Computed values

Task: estimate the r²SCAN+rVV10 result for monoclinic BiMnIn2Se6 (space group C2/c).
Answer: centre of gravity of the occupied In 5s states with respect to the Fermi energy -6.40 eV, In 5p electron count per atom (filled states) 1.6, Se 4p electron count per atom (filled states) 4.6 and centre of gravity of the occupied Se 4p states with respect to the Fermi energy -2.57 eV

Q: What does r²SCAN+U give for triclinic NiSnF4 (space group P-1)?
A: The ΔE to next VB (same spin) is 0.02 eV.